DFT results

At the r2SCAN level, Sc8As3PS4 [R-3m] shows a ħω_p (intraband, unscreened) of 4.63 eV, a smallest eigenvalue of the unscreened plasma frequency tensor of 4.58 eV, an energy of the lowest plasmon mode of 18.52 eV, an α_s (opaque sample) of 55 %, a daylight transmittance of a 10 nm film of 54 % and a hyperbolic spectral bandwidth Δ(ħω) of 0.00 eV.
At the r2SCAN level, TiTaZn2 [P4/mmm] shows a ħω_p (intraband, unscreened) of 5.21 eV, a smallest eigenvalue of the unscreened plasma frequency tensor of 3.66 eV, an energy of the lowest plasmon mode of 16.36 eV, an α_s (opaque sample) of 43 %, a daylight transmittance of a 10 nm film of 25 % and a hyperbolic spectral bandwidth Δ(ħω) of 0.00 eV.
According to r2SCAN, WPt₆Ag [No. 123] has a ħω_p (intraband, unscreened) of 3.51 eV, a smallest eigenvalue of the unscreened plasma frequency tensor of 2.98 eV, a −ε_1/ε_2 at 633 nm of 0.10, an α_s (opaque sample) of 33 %, a daylight transmittance of a 10 nm film of 9 % and a hyperbolic spectral bandwidth Δ(ħω) of 0.00 eV.
According to r2SCAN, MgNi₂IrB [No. 123] has a ħω_p (intraband, unscreened) of 1.56 eV, an energy of the lowest plasmon mode of 16.48 eV, a −ε_1/ε_2 at 633 nm of 0.20, an α_s (opaque sample) of 41 %, a daylight transmittance of a 10 nm film of 24 % and a hyperbolic spectral bandwidth Δ(ħω) of 0.00 eV.
At the r2SCAN level, Ba3AuAl4 [Pmmn] shows a ħω_p (intraband, unscreened) of 2.11 eV, a smallest eigenvalue of the unscreened plasma frequency tensor of 0.75 eV, an energy of the lowest plasmon mode of 10.18 eV, an α_s (opaque sample) of 48 %, a daylight transmittance of a 10 nm film of 30 % and a hyperbolic spectral bandwidth Δ(ħω) of 0.00 eV.
According to r2SCAN, Sc3CSb [Cmmm] has a ħω_p (intraband, unscreened) of 2.69 eV, a smallest eigenvalue of the unscreened plasma frequency tensor of 2.26 eV, an energy of the lowest plasmon mode of 15.93 eV, an α_s (opaque sample) of 57 %, a daylight transmittance of a 10 nm film of 38 % and a hyperbolic spectral bandwidth Δ(ħω) of 0.00 eV.
According to r2SCAN, FePt2Cu [I4/mmm] has a ħω_p (intraband, unscreened) of 6.30 eV, a smallest eigenvalue of the unscreened plasma frequency tensor of 5.92 eV, a −ε_1/ε_2 at 633 nm of 0.05, an α_s (opaque sample) of 36 %, a daylight transmittance of a 10 nm film of 13 % and a hyperbolic spectral bandwidth Δ(ħω) of 0.00 eV.
According to r2SCAN, Nb₂Cr₃Si [No. 194] has a ħω_p (intraband, unscreened) of 2.71 eV, an energy of the lowest plasmon mode of 21.26 eV, an α_s (opaque sample) of 37 %, a daylight transmittance of a 10 nm film of 13 %, a hyperbolic spectral bandwidth Δ(ħω) of 0.00 eV and an average interband dielectric loss factor ε″ over the 800–2500 nm band of 56.
According to r2SCAN, Hf₂ZrInB [No. 123] has a ħω_p (intraband, unscreened) of 3.58 eV, an energy of the lowest plasmon mode of 0.74 eV, an above-plasmon transparency window width of 0.04 eV, an α_s (opaque sample) of 53 %, a daylight transmittance of a 10 nm film of 21 % and a hyperbolic spectral bandwidth Δ(ħω) of 0.00 eV.
At the r2SCAN level, ScCo [Pm-3m] shows a ħω_p (intraband, unscreened) of 3.50 eV, an energy of the lowest plasmon mode of 13.72 eV, an α_s (opaque sample) of 48 %, a daylight transmittance of a 10 nm film of 24 % and an average interband dielectric loss factor ε″ over the 800–2500 nm band of 23.
At the r2SCAN level, YSc [No. 51] shows a ħω_p (intraband, unscreened) of 2.73 eV, a smallest eigenvalue of the unscreened plasma frequency tensor of 2.14 eV, an energy of the lowest plasmon mode of 12.12 eV, a −ε_1/ε_2 at 633 nm of 0.00, an α_s (opaque sample) of 45 % and a daylight transmittance of a 10 nm film of 25 %.
At the r2SCAN level, MgAu₂In [No. 6] shows a ħω_p (intraband, unscreened) of 7.48 eV, a smallest eigenvalue of the unscreened plasma frequency tensor of 6.84 eV, an energy of the lowest plasmon mode of 10.76 eV, a −ε_1/ε_2 at 633 nm of 0.79, an α_s (opaque sample) of 22 % and a daylight transmittance of a 10 nm film of 21 %.
At the r2SCAN level, LaGa₄Al [No. 63] shows a ħω_p (intraband, unscreened) of 5.54 eV, a smallest eigenvalue of the unscreened plasma frequency tensor of 5.15 eV, an energy of the lowest plasmon mode of 13.45 eV, a −ε_1/ε_2 at 633 nm of 0.78, an α_s (opaque sample) of 25 % and a daylight transmittance of a 10 nm film of 16 %.
According to r²SCAN+rVV10, Zr₂AsSe₆ [No. 12] has a ħω_p (intraband, unscreened) of 1.90 eV, a smallest eigenvalue of the unscreened plasma frequency tensor of 1.21 eV, an energy of the lowest plasmon mode of 18.88 eV, an α_s (opaque sample) of 65 %, a daylight transmittance of a 10 nm film of 47 % and a hyperbolic spectral bandwidth Δ(ħω) of 0.00 eV.
According to r2SCAN, Ca₂Ga₃Al₅ [No. 72] has a ħω_p (intraband, unscreened) of 3.92 eV, a smallest eigenvalue of the unscreened plasma frequency tensor of 2.62 eV, an energy of the lowest plasmon mode of 13.56 eV, an α_s (opaque sample) of 40 %, a daylight transmittance of a 10 nm film of 13 % and a hyperbolic spectral bandwidth Δ(ħω) of 0.00 eV.
At the r2SCAN level, ScRu₂RhC [No. 123] shows a ħω_p (intraband, unscreened) of 4.27 eV, a smallest eigenvalue of the unscreened plasma frequency tensor of 3.62 eV, an energy of the lowest plasmon mode of 11.82 eV, an α_s (opaque sample) of 48 %, a daylight transmittance of a 10 nm film of 19 % and a hyperbolic spectral bandwidth Δ(ħω) of 0.00 eV.
According to r2SCAN, LaGa₄Al₂ [No. 71] has a ħω_p (intraband, unscreened) of 3.81 eV, a smallest eigenvalue of the unscreened plasma frequency tensor of 1.92 eV, an energy of the lowest plasmon mode of 13.95 eV, an α_s (opaque sample) of 38 %, a daylight transmittance of a 10 nm film of 13 % and a hyperbolic spectral bandwidth Δ(ħω) of 0.10 eV.
According to r2SCAN, Zr₃CN₂ [No. 164] has a ħω_p (intraband, unscreened) of 7.14 eV, a smallest eigenvalue of the unscreened plasma frequency tensor of 7.00 eV, an energy of the lowest plasmon mode of 2.41 eV, an above-plasmon transparency window width of 0.00 eV, a −ε_1/ε_2 at 633 nm of 2.7 and an α_s (opaque sample) of 30 %.
At the r2SCAN level, TiTaNb₄ [No. 12] shows a ħω_p (intraband, unscreened) of 6.41 eV, a smallest eigenvalue of the unscreened plasma frequency tensor of 5.35 eV, an energy of the lowest plasmon mode of 10.09 eV, a −ε_1/ε_2 at 633 nm of 0.33, an α_s (opaque sample) of 31 % and a daylight transmittance of a 10 nm film of 27 %.
At the r2SCAN level, TlCuScS₃ [No. 11] shows a ħω_p (intraband, unscreened) of 1.91 eV, a smallest eigenvalue of the unscreened plasma frequency tensor of 1.04 eV, an energy of the lowest plasmon mode of 8.25 eV, an α_s (opaque sample) of 75 %, a daylight transmittance of a 10 nm film of 74 % and a hyperbolic spectral bandwidth Δ(ħω) of 0.00 eV.
At the r2SCAN level, CoNi2Rh [I4/mmm] shows a ħω_p (intraband, unscreened) of 6.52 eV, a smallest eigenvalue of the unscreened plasma frequency tensor of 6.25 eV, a −ε_1/ε_2 at 633 nm of 0.35, an α_s (opaque sample) of 29 %, a daylight transmittance of a 10 nm film of 14 % and a hyperbolic spectral bandwidth Δ(ħω) of 0.00 eV.
At the r2SCAN level, Sr₄InAl₃ [No. 25] shows a ħω_p (intraband, unscreened) of 2.77 eV, a smallest eigenvalue of the unscreened plasma frequency tensor of 1.70 eV, an energy of the lowest plasmon mode of 10.05 eV, a −ε_1/ε_2 at 633 nm of 0.11, an α_s (opaque sample) of 51 % and a daylight transmittance of a 10 nm film of 39 %.
According to r2SCAN, Y₃Au₄Si₄ [No. 71] has a ħω_p (intraband, unscreened) of 2.85 eV, a smallest eigenvalue of the unscreened plasma frequency tensor of 2.06 eV, an energy of the lowest plasmon mode of 14.94 eV, an α_s (opaque sample) of 49 %, a daylight transmittance of a 10 nm film of 21 % and a hyperbolic spectral bandwidth Δ(ħω) of 0.00 eV.
At the r2SCAN level, ScNiIr [No. 74] shows a ħω_p (intraband, unscreened) of 3.97 eV, a smallest eigenvalue of the unscreened plasma frequency tensor of 3.85 eV, a −ε_1/ε_2 at 633 nm of 0.22, an α_s (opaque sample) of 35 %, a daylight transmittance of a 10 nm film of 16 % and a hyperbolic spectral bandwidth Δ(ħω) of 0.00 eV.